{"formula": "Mg2LaNbO6", "sg": "R3", "xc": "r2SCAN meta-GGA", "ρ_calc [g/cm3]": 5.216, "mean NN distance [Å]": 2.020, "lattice parameter along the a axis [Å]": 5.389, "lattice parameter c [Å]": 14.29, "average nearest-neighbor distance at the 6-coordinate La site [Å]": 2.490}
{"formula": "Ag2YBiTe4", "sg": "P2/m", "xc": "mBJ", "remark": "doubtful: the gap is so narrow that the bands may be inverted", "electron effective mass [mₑ]": 0.18}
{"formula": "Co3NiAl4", "sg": "Im-3m", "xc": "DFT (PBEsol)", "frequency of the lowest Γ-point optical mode (negative values denote imaginary frequencies) [cm-1]": 158.2}
{"formula": "Li2CdSnS4", "sg": "I-42m", "xc": "DFT (PBEsol)", "electron effective mass [mₑ]": 0.24}
{"formula": "BaMg2Bi2", "sg": "I4/mmm", "xc": "r2SCAN meta-GGA", "remark": "without LO-TO splitting", "maximum zone-center phonon frequency (no LO-TO splitting) [cm-1]": 248}
{"formula": "Mg3N2 (magnesium nitride)", "sg": "R-3c", "case": "at a pressure of 16 GPa", "xc": "r2SCAN meta-GGA", "lattice parameter along the a axis [Å]": 5.220, "lattice parameter c [Å]": 13.62, "ρ_calc [g/cm3]": 3.128, "mean NN distance [Å]": 2.014, "shortest N–X distance (X in the first shell) [Å]": 2.014, "longest N bond length in the first coordination shell [Å]": 2.126, "measured": "Mg3N2 (Mn2O3 type, Ia-3) at ambient pressure: density = 2.712 g/cm³"}
{"formula": "CaCu4Bi2", "sg": "R-3m", "xc": "HSE06 hybrid DFT", "electronic DOS in a window of about ±0.2 eV centered on the Fermi energy [states/eV per atom]": 0.169}
{"formula": "Al2S3 (aluminum sulfide)", "sg": "C2/m", "case": "(001) biaxial strain, ε = -2%", "xc": "r2SCAN+D3(BJ)", "atomic volume [Å³ per atom]": 21.6}
{"formula": "W4ZnGeC2", "sg": "P-6m2", "xc": "DFT-LDA", "computed band-gap energy [eV]": 0.00}
{"formula": "Ga7As6N", "sg": "I-4m2", "xc": "GFN1-xTB (tight binding)", "atomic volume [Å³ per atom]": 22.1}
{"formula": "Y4N2BrCl5", "sg": "Cm", "xc": "HSE06 hybrid DFT", "formation energy from the elements [eV atom⁻¹]": -2.29}
{"formula": "In4BiSb2Se", "sg": "I-42m", "xc": "r2SCAN meta-GGA", "atomic volume [Å³ per atom]": 35.9}
{"formula": "Hf3Zn2In", "sg": "P4/mmm", "case": "+0.5% uniaxial strain along [001]", "xc": "HSE06 hybrid DFT", "remark": "without LO-TO splitting", "maximum zone-center phonon frequency (no LO-TO splitting) [cm-1]": 181}
{"formula": "Cd2SiTe4", "sg": "I-42m", "xc": "r2SCAN+D3(BJ)-ATM", "static k value": 10.3}
{"formula": "GeTa2C2Sn", "sg": "I-4m2", "xc": "HSE06 hybrid DFT", "computed band-gap energy [eV]": 0.00}
{"formula": "AlP (aluminum phosphide)", "sg": "P42/mnm", "xc": "PET-OMAD-S (machine-learned potential)", "atomic volume [Å³ per atom]": 21.4}
{"formula": "Ca4Zn3HgAs4", "sg": "P1", "xc": "HSE06 hybrid DFT", "atomic volume [Å³ per atom]": 23.8}
{"formula": "CsAuO2", "sg": "C2/m", "xc": "DFT (PBEsol)", "formation energy from the elements [eV atom⁻¹]": -0.75}
{"formula": "CsPbBr3 (cesium lead bromide)", "sg": "R-3c", "case": "(0001) biaxial strain, ε = +3%", "xc": "DFT-LDA", "computed minimum direct energy gap [eV]": 1.456}
{"formula": "Ag2PbS3", "sg": "Cmc21", "xc": "SevenNet-0 (machine-learned potential)", "B_0 [GPa]": 49}
{"formula": "SrF2", "sg": "P42/mnm", "xc": "optB88-vdW", "remark": "doubtful: it includes the strain energy of another functional's geometry", "energy relative to the fluorite phase [meV per atom]": 131.8}
{"formula": "ZrTi2O6", "sg": "Cm", "xc": "HSE06 hybrid DFT", "computed minimum direct energy gap [eV]": 4.742}
{"formula": "TiGeO4", "sg": "Cmmm", "case": "uniaxial strain ∥ [001]: -1.5%", "xc": "rMS-RPBEl", "computed band-gap energy [eV]": 1.61}
{"formula": "MgZnI3Br", "sg": "P1", "xc": "r2SCAN+D3(BJ)", "atomic volume [Å³ per atom]": 38.4}